Simulation summary

formula; space group; method; result
rhombohedral InGa5Al2As8; R3m; r²SCAN; "cell length a 4.046 Å; unit-cell edge length c 79.47 Å"
Sn2SiGeS4Se4; P1; HSE06+D3; formation energy referenced to the Cm phases of SnGeS2Se2 and SnSiS2Se2 0.048 meV/atom